Simulation summary

Compound & Symmetry & Method & Result \\
\hline
Pd$_2$AuF$_6$ & C2/m & r2SCAN+rVV10 shifted to the HSE06 gap & computed blueshift of the absorption onset from the bandgap 0.07 eV; direct absorption onset at α = 10 μm⁻¹ 2.14 eV; α at 589 nm (direct transitions only) 5.3 per μm; theoretical maximum power conversion efficiency of a 0.5 μm thick solar cell from direct absorption 20.1 % \\
KLiHgSe$_2$ & C2/m & r2SCAN+rVV10 shifted to the HSE06 gap & computed blueshift of the absorption onset from the bandgap 0.03 eV; direct absorption onset at α = 10 μm⁻¹ 2.38 eV; α at 589 nm (direct transitions only) 5.9 per μm; theoretical maximum power conversion efficiency of a 0.5 μm thick solar cell from direct absorption 28.8 % \\
Mg$_2$Al$_3$VS$_8$ & R$\bar{3}$m & r2SCAN shifted to the HSE06 gap & computed blueshift of the absorption onset from the bandgap 0.08 eV; direct absorption onset at α = 10 μm⁻¹ 4.54 eV; α at 589 nm (direct transitions only) 0.00 per μm; theoretical maximum power conversion efficiency of a 0.5 μm thick solar cell from direct absorption 9.2 % \\
Zr$_2$N$_2$Se & Immm & r2SCAN shifted to the HSE06 gap & computed blueshift of the absorption onset from the bandgap 0.06 eV; direct absorption onset at α = 10 μm⁻¹ 3.65 eV; α at 589 nm (direct transitions only) 0.00 per μm; theoretical maximum power conversion efficiency of a 0.5 μm thick solar cell from direct absorption 11.0 % \\
PbHS & P21/c & r2SCAN+rVV10 shifted to the HSE06 gap & computed blueshift of the absorption onset from the bandgap 0.03 eV; direct absorption onset at α = 10 μm⁻¹ 2.81 eV; α at 589 nm (direct transitions only) 0.00 per μm; theoretical maximum power conversion efficiency of a 0.5 μm thick solar cell from direct absorption 13.8 % \\
C2H2Cl2Cu2N3 & Pnna & r2SCAN+rVV10 shifted to the HSE06 gap & computed blueshift of the absorption onset from the bandgap 0.06 eV; direct absorption onset at α = 10 μm⁻¹ 1.73 eV; theoretical maximum power conversion efficiency of a 0.5 μm thick solar cell from direct absorption 26.6 % \\
Cu$_2$MoSe$_4$ & P$\bar{4}$2m & r2SCAN+rVV10 shifted to the HSE06 gap & computed blueshift of the absorption onset from the bandgap 0.59 eV; direct absorption onset at α = 10 μm⁻¹ 2.37 eV; α at 589 nm (direct transitions only) 4.3 per μm; theoretical maximum power conversion efficiency of a 0.5 μm thick solar cell from direct absorption 15.8 % \\
RbHgMnBr5 & C2/c & r2SCAN+U+rVV10 shifted to the HSE06 gap & computed blueshift of the absorption onset from the bandgap 0.24 eV; direct absorption onset at α = 10 μm⁻¹ 3.15 eV; α at 589 nm (direct transitions only) 0.00 per μm; theoretical maximum power conversion efficiency of a 0.5 μm thick solar cell from direct absorption 7.8 % \\
KGeSb & R3m & r2SCAN+rVV10 shifted to the HSE06 gap & computed blueshift of the absorption onset from the bandgap 0.59 eV; direct absorption onset at α = 10 μm⁻¹ 1.97 eV; α at 589 nm (direct transitions only) 18 per μm; theoretical maximum power conversion efficiency of a 0.5 μm thick solar cell from direct absorption 20.1 % \\
CsKIrF6 & P312 & r2SCAN shifted to the HSE06 gap & computed blueshift of the absorption onset from the bandgap 3.10 eV; direct absorption onset at α = 10 μm⁻¹ 5.91 eV; α at 589 nm (direct transitions only) 0.00 per μm; theoretical maximum power conversion efficiency of a 0.5 μm thick solar cell from direct absorption 1.4 % \\
V$_3$Si$_2$O$_5$(OH)$_4$ & P31m & r2SCAN+U+rVV10 shifted to the HSE06 gap & computed blueshift of the absorption onset from the bandgap 1.69 eV; direct absorption onset at α = 10 μm⁻¹ 5.34 eV; α at 589 nm (direct transitions only) 0.00 per μm; theoretical maximum power conversion efficiency of a 0.5 μm thick solar cell from direct absorption 4.6 % \\
BaAg4S3 & Cmcm & r2SCAN shifted to the HSE06 gap & computed blueshift of the absorption onset from the bandgap 0.05 eV; direct absorption onset at α = 10 μm⁻¹ 2.60 eV; α at 589 nm (direct transitions only) 6.1 per μm; theoretical maximum power conversion efficiency of a 0.5 μm thick solar cell from direct absorption 30.3 % \\
Rb$_2$PbSnSb$_2$ & P3m1 & r2SCAN+rVV10 shifted to the HSE06 gap & computed blueshift of the absorption onset from the bandgap 0.13 eV; direct absorption onset at α = 10 μm⁻¹ 1.69 eV; α at 589 nm (direct transitions only) 32 per μm; theoretical maximum power conversion efficiency of a 0.5 μm thick solar cell from direct absorption 15.0 % \\
Ag$_4$GeTe$_3$ & Cc & r2SCAN+rVV10 shifted to the HSE06 gap & computed blueshift of the absorption onset from the bandgap 0.11 eV; direct absorption onset at α = 10 μm⁻¹ 0.87 eV; α at 589 nm (direct transitions only) 46 per μm; theoretical maximum power conversion efficiency of a 0.5 μm thick solar cell from direct absorption 17.5 % \\
Ra$_2$BiAmO$_6$ & C2/m & r2SCAN shifted to the HSE06 gap & computed blueshift of the absorption onset from the bandgap 0.10 eV; direct absorption onset at α = 10 μm⁻¹ 1.66 eV; α at 589 nm (direct transitions only) 42 per μm; theoretical maximum power conversion efficiency of a 0.5 μm thick solar cell from direct absorption 29.2 % \\
NaCeAgSe3 & P21/m & r2SCAN+rVV10 shifted to the HSE06 gap & computed blueshift of the absorption onset from the bandgap 0.15 eV; direct absorption onset at α = 10 μm⁻¹ 1.86 eV; α at 589 nm (direct transitions only) 18 per μm; theoretical maximum power conversion efficiency of a 0.5 μm thick solar cell from direct absorption 25.7 % \\
Sr$_2$AlTaO$_6$ & P4/mmm & r2SCAN shifted to the HSE06 gap & computed blueshift of the absorption onset from the bandgap 2.32 eV; direct absorption onset at α = 10 μm⁻¹ 4.96 eV; α at 589 nm (direct transitions only) 0.00 per μm; theoretical maximum power conversion efficiency of a 0.5 μm thick solar cell from direct absorption 0.0 % \\
Cs3TlW2S8 & P-3m1 & r2SCAN+rVV10 shifted to the HSE06 gap & computed blueshift of the absorption onset from the bandgap 0.13 eV; direct absorption onset at α = 10 μm⁻¹ 2.73 eV; α at 589 nm (direct transitions only) 0.00 per μm; theoretical maximum power conversion efficiency of a 0.5 μm thick solar cell from direct absorption 7.9 % \\
Tl$_2$BaFe$_3$F$_{12}$ & C2/m & r2SCAN+U shifted to the HSE06 gap & computed blueshift of the absorption onset from the bandgap 0.00 eV; direct absorption onset at α = 10 μm⁻¹ 1.24 eV; α at 589 nm (direct transitions only) 0.00 per μm \\
Ag$_3$AlSe$_3$ & P2$_1$/c & r2SCAN+rVV10 shifted to the HSE06 gap & computed blueshift of the absorption onset from the bandgap 0.33 eV; direct absorption onset at α = 10 μm⁻¹ 2.65 eV; α at 589 nm (direct transitions only) 1.1 per μm; theoretical maximum power conversion efficiency of a 0.5 μm thick solar cell from direct absorption 17.3 % \\
C16H15N3S2 & P-1 & r2SCAN+rVV10 shifted to the HSE06 gap & computed blueshift of the absorption onset from the bandgap 0.03 eV; direct absorption onset at α = 10 μm⁻¹ 2.75 eV; α at 589 nm (direct transitions only) 0.00 per μm; theoretical maximum power conversion efficiency of a 0.5 μm thick solar cell from direct absorption 7.9 % \\
Cs$_3$LiPu$_2$S$_6$ & C2/m & r2SCAN+rVV10 shifted to the HSE06 gap & computed blueshift of the absorption onset from the bandgap 0.18 eV; direct absorption onset at α = 10 μm⁻¹ 2.07 eV; α at 589 nm (direct transitions only) 11 per μm; theoretical maximum power conversion efficiency of a 0.5 μm thick solar cell from direct absorption 22.0 % \\
Cs$_2$CuFeBr$_6$ & I4/mmm & r2SCAN+U+rVV10 shifted to the HSE06 gap & computed blueshift of the absorption onset from the bandgap 0.29 eV; direct absorption onset at α = 10 μm⁻¹ 1.64 eV; α at 589 nm (direct transitions only) 40 per μm; theoretical maximum power conversion efficiency of a 0.5 μm thick solar cell from direct absorption 23.8 % \\
AgReCl$_6$ & C2/m & r2SCAN+rVV10 shifted to the HSE06 gap & computed blueshift of the absorption onset from the bandgap 0.11 eV; direct absorption onset at α = 10 μm⁻¹ 1.09 eV; α at 589 nm (direct transitions only) 5.3 per μm; theoretical maximum power conversion efficiency of a 0.5 μm thick solar cell from direct absorption 25.7 % \\
CsCeS$_3$ & C2/m & r2SCAN+rVV10 shifted to the HSE06 gap & computed blueshift of the absorption onset from the bandgap 0.12 eV; direct absorption onset at α = 10 μm⁻¹ 1.50 eV; α at 589 nm (direct transitions only) 13 per μm; theoretical maximum power conversion efficiency of a 0.5 μm thick solar cell from direct absorption 29.9 % \\
Sr4Bi4Mn2Nb4O23 & C2/m & r2SCAN+U shifted to the HSE06 gap & computed blueshift of the absorption onset from the bandgap 0.69 eV; direct absorption onset at α = 10 μm⁻¹ 4.06 eV; α at 589 nm (direct transitions only) 0.00 per μm; theoretical maximum power conversion efficiency of a 0.5 μm thick solar cell from direct absorption 4.3 % \\
Sr4AlRuO8 & Cmmm & r2SCAN shifted to the HSE06 gap & computed blueshift of the absorption onset from the bandgap 0.25 eV; direct absorption onset at α = 10 μm⁻¹ 2.92 eV; α at 589 nm (direct transitions only) 0.00 per μm; theoretical maximum power conversion efficiency of a 0.5 μm thick solar cell from direct absorption 7.8 % \\
Cs$_2$SrU$_3$Se$_8$ & R3m & r2SCAN+rVV10 shifted to the HSE06 gap & computed blueshift of the absorption onset from the bandgap 0.29 eV; direct absorption onset at α = 10 μm⁻¹ 2.60 eV; α at 589 nm (direct transitions only) 0.00 per μm; theoretical maximum power conversion efficiency of a 0.5 μm thick solar cell from direct absorption 10.0 % \\
Ba$_2$UAs$_3$ & C2/m & r2SCAN+rVV10 shifted to the HSE06 gap & computed blueshift of the absorption onset from the bandgap 0.13 eV; direct absorption onset at α = 10 μm⁻¹ 1.28 eV; α at 589 nm (direct transitions only) 34 per μm; theoretical maximum power conversion efficiency of a 0.5 μm thick solar cell from direct absorption 26.8 % \\
YZnInTe$_3$ & Cmcm & r2SCAN+rVV10 shifted to the HSE06 gap & computed blueshift of the absorption onset from the bandgap 0.45 eV; direct absorption onset at α = 10 μm⁻¹ 2.53 eV; α at 589 nm (direct transitions only) 3.8 per μm; theoretical maximum power conversion efficiency of a 0.5 μm thick solar cell from direct absorption 20.8 % \\
MgGaAlTe2Se2 & P1 & r2SCAN+rVV10 shifted to the HSE06 gap & computed blueshift of the absorption onset from the bandgap 0.17 eV; direct absorption onset at α = 10 μm⁻¹ 3.10 eV; α at 589 nm (direct transitions only) 0.00 per μm; theoretical maximum power conversion efficiency of a 0.5 μm thick solar cell from direct absorption 6.9 % \\
BiPoBr & P3m1 & r2SCAN+rVV10 shifted to the HSE06 gap & computed blueshift of the absorption onset from the bandgap 0.34 eV; direct absorption onset at α = 10 μm⁻¹ 2.03 eV; α at 589 nm (direct transitions only) 12 per μm; theoretical maximum power conversion efficiency of a 0.5 μm thick solar cell from direct absorption 25.4 % \\